Calculated properties

formula	space group	case	functional	remark	result
4H-SiC	-	Ti substitutional on Si, lowest formation energy configuration for each q	DFT-r2SCAN	not checked against measurements	defect relaxation volume for q = 0 5.2 Å³; dE_f/dε for biaxial strain in the (001) plane, tension positive, q = 0 -167 meV/%; ∂E_form/∂ε for [100] uniaxial loading with free lateral relaxation, tensile strain positive, charge 0 -67 meV/%
body-centered cubic Nb	-	substitutional Cu impurity	DFT-PBEsol	this method missed its lab check	trace of the relaxation volume tensor -5.7 Å³
α-Ti	P6_3/mmc, hexagonal	Zr-vacancy complex, lowest-energy structure on the migration pathway	DFT-PBEsol	a rival form or path lies close; this method missed its lab check	trace of the relaxation volume tensor -1.6 Å³
monoclinic ZrO2	-	K at an interstitial site, lowest-energy structure on the migration pathway	DFT-HSE06	a rival form or path lies close; not checked against measurements	relaxation volume (charge state +1, electron reservoir at the VBM) 14.4 Å³; V_rel (q = +1, E_F = CBM) 13.8 Å³
Pt2Al3	P-3m1, trigonal	Al vacancy, 2-fold Wyckoff position with site symmetry 3m.	DFT-r2SCAN	-	defect relaxation volume (135-site supercell) -2.9 Å³
θ-CuAl2	I4/mcm	Mn on Cu's site	RPBE	not checked against measurements	trace of the relaxation volume tensor 0.4 Å³; local magnetic moment on the solute atom 2.1 μB; change in total magnetic moment due to the defect 2.5 μB; rate of change of formation energy with (001) in-plane biaxial tensile strain -23 meV/%; ∂E_form/∂ε for [100] uniaxial loading with free lateral relaxation, tensile strain positive -7 meV/%
α-quartz SiO2	-	pair made of a C substitutional on Si and a F substitutional on O, lowest formation energy configuration for each q	DD-r2SCAN	depends on the cell's size; not checked against measurements	relaxation volume (charge state -1, electron reservoir at the VBM) -33.7 Å³; V_rel (q = -1, E_F = CBM) -54.4 Å³; ∂E^f/∂ε_biax, (001) plane, tensile ε > 0, q = -1, E_F = VBM 133 meV/%; strain derivative of the defect formation energy for uniaxial stress along [100] (tensile strain positive), charge state -1, E_F at the VBM, minimum over defect orientations -13 meV/%; upper limit over orientations of the formation energy vs. tensile strain slope, uniaxial stress along [100], charge -1, Fermi energy at the valence band edge 121 meV/%
CoSi2	Fm-3m, cubic	Ti substitutional on Si	DFT-r2SCAN	-	defect relaxation volume (192-site supercell) 6.0 Å³; nearest defect atom–Co distance 2.35 angstrom; Bader charge on the Ti point-defect atom 1.43 e
m-HfO2	-	pair made of interstitial O and interstitial O, lowest formation energy configuration for each q	DD-r2SCAN	not checked against measurements	relaxation volume (charge state +1, electron reservoir at the VBM) 9.1 Å³; V_rel (q = +1, E_F = CBM) 10.4 Å³
Ni3Si	Pm-3m, cubic	Si antisite on the Ni site	DFT-r2SCAN	-	defect relaxation volume (128-site supercell) 1.7 Å³; QTAIM charge of the Si antisite atom 0.45 e
HfZrO4	Pc, monoclinic	Ge substitutional on Hf, ordered alloy, ground-state structure in each charge state	DFT-r2SCAN	not checked against measurements	relaxation volume (charge state +1, electron reservoir at the VBM) -0.3 Å³; V_rel (q = +1, E_F = CBM) 1.8 Å³
PtAl	P2_13, cubic	C at an interstitial site	DFT-r2SCAN	-	defect relaxation volume (216-site supercell) 9.5 Å³; nearest defect atom–Al distance 2.07 angstrom; Bader charge on the C point-defect atom -1.62 e
InGaZnO4	P2/m, monoclinic	pair made of an Al substitutional on Zn and F at an interstitial site, cation-ordered cell, minimum-energy defect configuration for every charge state	DFT-r2SCAN	not checked against measurements	defect relaxation volume for q = 0 4.7 Å³; dE_f/dε for biaxial strain in the (001) plane, tension positive, q = 0 -214 meV/%; ∂E_form/∂ε for [100] uniaxial loading with free lateral relaxation, tensile strain positive, charge 0 -61 meV/%
alpha-quartz GeO2	-	Cu at an interstitial site, lowest-energy structure on the migration pathway	DFT-PBEsol	not checked against measurements	relaxation volume (charge state +1, electron reservoir at the VBM) 8.9 Å³; V_rel (q = +1, E_F = CBM) 13.9 Å³
bixbyite In2O3	-	Nb substitutional on In, lowest formation energy configuration for each q	DFT-HSE06	not checked against measurements	relaxation volume (charge state +2, electron reservoir at the VBM) -2.0 Å³; V_rel (q = +2, E_F = CBM) 9.9 Å³; lower bound over defect orientations of the formation energy change per unit tensile biaxial strain in the (001) plane, charge +2, Fermi level at VBM 18 meV/%; maximum dE_f/dε over defect orientations for biaxial tensile strain in the (001) plane, q = +2, E_F at the VBM 28 meV/%; strain derivative of the defect formation energy for uniaxial stress along [110] (tensile strain positive), charge state +2, E_F at the VBM, minimum over defect orientations 0 meV/%; upper limit over orientations of the formation energy vs. tensile strain slope, uniaxial stress along [110], charge +2, Fermi energy at the valence band edge 12 meV/%
rhombohedral LaAlO3	R-3c	interstitial C, in the lowest form on its migration path	DFT-r2SCAN	rough, as the host's stress is far from linear; a rival form or path lies close; depends on the cell's size; not checked against measurements	relaxation volume (charge state +4, electron reservoir at the VBM) 22.0 Å³; V_rel (q = +4, E_F = CBM) 18.2 Å³